DFT results

Task: estimate the RPBE result for H diffusion along the Σ5 (210)[001] symmetric tilt grain boundary in fcc Ir (remark: the same calculation in r2SCAN missed its lab check).
Answer: H interstitial migration barrier along [001] 0.45 eV and H interstitial migration barrier along [1-20] 0.47 eV

Q: What does DFT (PBEsol) give for H diffusion along the coincidence interface of Cu(111) with Si-terminated 3C-SiC(111) (matched at 13:9 surface cells, rotated by 13.9°, SiC strained by -1.4% and -1.4%) (remark: the same calculation in r2SCAN missed its lab check; an idealized interface)?
A: The H interstitial migration barrier along [-101] is 0.40 eV and the H interstitial migration barrier along [1-21] is 0.40 eV.

Q: What does DFT (PBEsol) give for H diffusion along the coincidence interface of Ir(111) with Ti-terminated TiN(111) (matched at 16:13 surface cells, rotated by 13.9°, TiN strained by 0.8% and 0.8%) (remark: the same calculation in r2SCAN missed its lab check; an idealized interface)?
A: The H interstitial migration barrier along [-101] is 0.50 eV and the H interstitial migration barrier along [1-21] is 0.50 eV.

Task: estimate the DFT (PBEsol) result for H diffusion along the coincidence interface of Cu(111) with Ru(0001) (matched at 13:12 surface cells, rotated by 16.1°, Ru strained by -2.7% and -2.7%) (remark: the same calculation in r2SCAN missed its lab check; an idealized interface).
Answer: H interstitial migration barrier along [-101] 0.39 eV and H interstitial migration barrier along [1-21] 0.39 eV